Calculated properties

Calculations on a Ga atom (bonded to 4 O; 3.78 Å from the defect) at an O vacancy with one H 3.5 Å away (charge -1; as H on metal; the missing O was bonded to 2 Ga and 1 Zn; the metals nearest to the vacant site are Ga at 1.3 Å, Ga at 1.8 Å, Zn at 2.1 Å, Ga at 3.2 Å and Ga at 3.5 Å) in amorphous Ga-Zn-O with Ga:Zn = 2:1 with DFT-r2SCAN (remark: not checked against measurements; a learned potential made the glass; metals trap two of the electrons; without the cell's charged background, about 0.2 eV higher per unit of positive charge; with the core hole its sign may differ) yield an initial-state Ga 1s core-level shift (CLS) from the mean Ga binding energy in the defect-free film of 0.02 eV and an initial-state chemical shift of the Ga 1s XPS binding energy from the same atom's defect-free value of -0.06 eV.

Calculations on a Ga atom (with a share of the trapped electrons; neighbours O at 1.88 and 1.99 Å; H at 1.58 Å; nearest metal Ga at 2.40 Å; 1.0 Å from the defect) at an O vacancy with one H 2.3 Å away (charge -1; as H on metal; the missing O was bonded to 3 Ga; the metals nearest to the vacant site are Ga at 1.0 Å, Ga at 1.7 Å, Ga at 3.0 Å, Ga at 3.5 Å and Ga at 3.6 Å) in amorphous Ga2O3 with DFT-r2SCAN (remark: not checked against measurements; a learned potential made the glass; metals trap two of the electrons; includes a lasting rearrangement of the glass; without the cell's charged background, about 0.2 eV higher per unit of positive charge; with the core hole its sign may differ) yield an initial-state Ga 1s core-level shift (CLS) from the mean Ga binding energy in the defect-free film of 0.09 eV and an initial-state chemical shift of the Ga 1s XPS binding energy from the same atom's defect-free value of -0.02 eV.

With DFT-r2SCAN, we obtain for a Ga atom (with a share of the trapped electrons; neighbours O at 1.88, 1.95 and 1.99 Å; nearest metal Ga at 2.55 Å; 1.69 Å from the defect) at an O vacancy (charge 0; the missing O was bonded to 1 In and 2 Ga; nearest metals Ga at 1.5 Å, Ga at 1.7 Å, In at 2.3 Å, In at 3.5 Å and In at 3.6 Å) in amorphous In-Ga oxide (In:Ga = 1:1) (remark: not checked against measurements; a learned potential made the glass; with the core hole its sign may differ) an initial-state Ga 1s core-level shift (CLS) from the mean Ga binding energy in the defect-free film of -0.02 eV and an initial-state chemical shift of the Ga 1s XPS binding energy from the same atom's defect-free value of -0.04 eV.

Calculations on a Ga atom (neighbours O at 1.80, 1.89 and 1.90 Å; H at 1.60 Å; nearest metal Zn at 3.05 Å; 1.6 Å from the defect) at an O vacancy holding one H (charge -1; as H on metal; the missing O was bonded to 3 In and 1 Ga; nearest metals In at 2.0 Å, Ga at 2.1 Å, In at 2.2 Å, In at 2.2 Å and Zn at 3.3 Å) in amorphous In-Ga-Zn oxide (In:Ga:Zn = 3:1:2) with DFT-r2SCAN (remark: not checked against measurements; a learned potential made the glass; it may ionize in a larger cell; metals trap two of the electrons, and in HSE06 such forms are almost never as stable as charge +1; without the cell's charged background, about 0.2 eV higher per unit of positive charge; with the core hole its sign may differ) yield an initial-state Ga 1s core-level shift (CLS) from the mean Ga binding energy in the defect-free film of 0.14 eV and an initial-state chemical shift of the Ga 1s XPS binding energy from the same atom's defect-free value of 0.10 eV.

With DFT-r2SCAN, we obtain for a Ga atom (bonded to 5 O; 3.16 Å from the defect) at an O vacancy (charge 0; the missing O was bonded to 1 In and 2 Ga; nearest metals Ga at 1.6 Å, In at 1.7 Å, Ga at 2.8 Å, Ga at 3.2 Å and Ga at 3.6 Å) in amorphous In-Ga-Zn oxide (In:Ga:Zn = 2:3:1) (remark: not checked against measurements; a learned potential made the glass; includes a lasting rearrangement of the glass; with the core hole its sign may differ) an initial-state Ga 1s core-level shift (CLS) from the mean Ga binding energy in the defect-free film of 0.24 eV and an initial-state chemical shift of the Ga 1s XPS binding energy from the same atom's defect-free value of -0.09 eV.

With DFT-r2SCAN, we obtain for a Ga atom (bonded to 4 O; 2.53 Å from the defect) at interstitial H (charge -1; as a hydroxyl; nearest metals Ga at 2.3 Å, Ga at 2.5 Å, Ga at 2.6 Å, Ga at 2.7 Å and Ga at 2.7 Å) in amorphous In-Ga-O with In:Ga = 1:5 (remark: not checked against measurements; a learned potential made the glass; metals trap two of the electrons, and in HSE06 such forms are almost never as stable as charge +1; includes a lasting rearrangement of the glass; without the cell's charged background, about 0.2 eV higher per unit of positive charge; with the core hole its sign may differ) an initial-state Ga 1s core-level shift (CLS) from the mean Ga binding energy in the defect-free film of 0.33 eV and an initial-state chemical shift of the Ga 1s XPS binding energy from the same atom's defect-free value of -0.05 eV.

Calculations on a Ga atom (bonded to 4 O; 3.69 Å from the defect) at an O vacancy (charge +2; the missing O was bonded to 1 In and 3 Ga; nearest metals In at 2.0 Å, Ga at 2.3 Å, Ga at 2.3 Å, Ga at 2.6 Å and Ga at 3.4 Å) in amorphous indium gallium zinc oxide with an atomic ratio of In:Ga:Zn = 1:2:1 with DFT-r2SCAN (remark: not checked against measurements; a learned potential made the glass; includes a lasting rearrangement of the glass; without the cell's charged background, about 0.2 eV higher per unit of positive charge; with the core hole its sign may differ) yield an initial-state Ga 1s core-level shift (CLS) from the mean Ga binding energy in the defect-free film of -0.05 eV and an initial-state chemical shift of the Ga 1s XPS binding energy from the same atom's defect-free value of -0.10 eV.

With DFT-r2SCAN, we obtain for a Ga atom (bonded to 5 O; 3.36 Å from the defect) at an O vacancy holding one H (charge -1; as H on metal; the missing O was bonded to 1 In, 2 Ga and 1 Zn; nearest metals Ga at 1.7 Å, Zn at 2.1 Å, In at 2.3 Å, Ga at 2.6 Å and Ga at 3.4 Å) in amorphous indium gallium zinc oxide with an atomic ratio of In:Ga:Zn = 1:4:1 (remark: not checked against measurements; a learned potential made the glass; metals trap two of the electrons, and in HSE06 such forms are almost never as stable as charge +1; includes a lasting rearrangement of the glass; without the cell's charged background, about 0.2 eV higher per unit of positive charge; with the core hole its sign may differ) an initial-state Ga 1s core-level shift (CLS) from the mean Ga binding energy in the defect-free film of -0.44 eV and an initial-state chemical shift of the Ga 1s XPS binding energy from the same atom's defect-free value of -0.15 eV.

Calculations on a Ga atom (bonded to 5 O; to 4 O without the defect; 2.91 Å from the defect) at interstitial H (charge +1; as a hydroxyl; nearest metals Ga at 2.3 Å, Ga at 2.8 Å, Ga at 2.9 Å, Zn at 2.9 Å and Ga at 3.1 Å) in amorphous Ga-Zn-O with Ga:Zn = 5:1 with DFT-r2SCAN (remark: not checked against measurements; a learned potential made the glass; without the cell's charged background, about 0.2 eV higher per unit of positive charge; with the core hole its sign may differ) yield an initial-state Ga 1s core-level shift (CLS) from the mean Ga binding energy in the defect-free film of 0.14 eV and an initial-state chemical shift of the Ga 1s XPS binding energy from the same atom's defect-free value of 0.12 eV.

With DFT-r2SCAN, we obtain for a Ga atom (bonded to 5 O; to 4 O without the defect; 2.64 Å from the defect) at an O vacancy (charge 0; the missing O was bonded to 3 Ga; nearest metals Ga at 1.6 Å, Ga at 2.5 Å, Zn at 2.6 Å, Ga at 2.6 Å and Ga at 3.3 Å) in amorphous indium gallium zinc oxide with an atomic ratio of In:Ga:Zn = 1:3:2 (remark: not checked against measurements; a learned potential made the glass; with the core hole its sign may differ) an initial-state Ga 1s core-level shift (CLS) from the mean Ga binding energy in the defect-free film of 0.28 eV and an initial-state chemical shift of the Ga 1s XPS binding energy from the same atom's defect-free value of -0.33 eV.

With DFT-r2SCAN, we obtain for a Ga atom (bonded to 4 O; to 5 O without the defect; 2.33 Å from the defect) at an O vacancy with two H 3.5 and 4.1 Å away (charge 0; as two H on metals; the missing O was bonded to 1 In and 2 Ga; the metals nearest to the vacant site are Ga at 2.0 Å, In at 2.0 Å, Ga at 2.3 Å, In at 3.0 Å and In at 3.5 Å) in amorphous In-Ga-O with In:Ga = 1:2 (remark: not checked against measurements; a learned potential made the glass; with the core hole its sign may differ) an initial-state Ga 1s core-level shift (CLS) from the mean Ga binding energy in the defect-free film of 0.42 eV and an initial-state chemical shift of the Ga 1s XPS binding energy from the same atom's defect-free value of 0.75 eV.

Calculations on a Ga atom (bonded to 4 O; 2.62 Å from the defect) at interstitial H (charge -1; as a hydroxyl; nearest metals Zn at 2.5 Å, Ga at 2.6 Å, Ga at 2.6 Å, Zn at 2.7 Å and Zn at 2.9 Å) in amorphous Ga-Zn-O with Ga:Zn = 1:1 with DFT-r2SCAN (remark: not checked against measurements; a learned potential made the glass; metals trap two of the electrons; without the cell's charged background, about 0.2 eV higher per unit of positive charge; with the core hole its sign may differ) yield an initial-state Ga 1s core-level shift (CLS) from the mean Ga binding energy in the defect-free film of 0.05 eV and an initial-state chemical shift of the Ga 1s XPS binding energy from the same atom's defect-free value of 0.02 eV.

Calculations on a Ga atom (bonded to 4 O; 3.03 Å from the defect) at an O vacancy with one H 3.6 Å away (charge -1; as H on metal; the missing O was bonded to 3 In; the metals nearest to the vacant site are Ga at 1.7 Å, In at 1.7 Å, In at 2.3 Å, In at 3.1 Å and In at 3.1 Å) in amorphous indium gallium zinc oxide with an atomic ratio of In:Ga:Zn = 3:1:1 with DFT-r2SCAN (remark: not checked against measurements; a learned potential made the glass; it may ionize in a larger cell; metals trap two of the electrons, and in HSE06 such forms are almost never as stable as charge +1; without the cell's charged background, about 0.2 eV higher per unit of positive charge; with the core hole its sign may differ) yield an initial-state Ga 1s core-level shift (CLS) from the mean Ga binding energy in the defect-free film of -0.12 eV and an initial-state chemical shift of the Ga 1s XPS binding energy from the same atom's defect-free value of -0.03 eV.

Calculations on a Ga atom (bonded to 4 O; 3.89 Å from the defect) at an O vacancy (charge 0; the missing O was bonded to 4 Zn; nearest metals Zn at 1.7 Å, Zn at 1.8 Å, Zn at 2.0 Å, Zn at 3.1 Å and Zn at 3.3 Å) in amorphous Ga-Zn oxide (Ga:Zn = 1:2) with DFT-r2SCAN (remark: not checked against measurements; a learned potential made the glass; with the core hole its sign may differ) yield an initial-state Ga 1s core-level shift (CLS) from the mean Ga binding energy in the defect-free film of -0.06 eV and an initial-state chemical shift of the Ga 1s XPS binding energy from the same atom's defect-free value of -0.16 eV.

With DFT-r2SCAN, we obtain for a Ga atom (bonded to 3 O and 1 H; to 4 O without the defect; 1.68 Å from the defect) at an O vacancy holding one H (charge -1; as H on metal; the missing O was bonded to 2 In and 2 Ga; nearest metals Ga at 1.7 Å, Ga at 1.9 Å, In at 2.9 Å, In at 3.4 Å and In at 3.4 Å) in amorphous In-Ga-Zn oxide (In:Ga:Zn = 3:2:1) (remark: not checked against measurements; a learned potential made the glass; it may ionize in a larger cell; metals trap two of the electrons, and in HSE06 such forms are almost never as stable as charge +1; includes a lasting rearrangement of the glass; without the cell's charged background, about 0.2 eV higher per unit of positive charge; with the core hole its sign may differ) an initial-state Ga 1s core-level shift (CLS) from the mean Ga binding energy in the defect-free film of 0.48 eV and an initial-state chemical shift of the Ga 1s XPS binding energy from the same atom's defect-free value of 0.36 eV.

With DFT-r2SCAN, we obtain for a Ga atom (bonded to 5 O; 3.49 Å from the defect) at an O vacancy (charge +2; the missing O was bonded to 4 Zn; nearest metals Zn at 2.1 Å, Zn at 2.6 Å, Zn at 2.8 Å, Zn at 2.9 Å and Ga at 3.5 Å) in amorphous In-Ga-Zn oxide (In:Ga:Zn = 1:3:6) (remark: not checked against measurements; a learned potential made the glass; without the cell's charged background, about 0.2 eV higher per unit of positive charge; with the core hole its sign may differ) an initial-state Ga 1s core-level shift (CLS) from the mean Ga binding energy in the defect-free film of -0.06 eV and an initial-state chemical shift of the Ga 1s XPS binding energy from the same atom's defect-free value of 0.14 eV.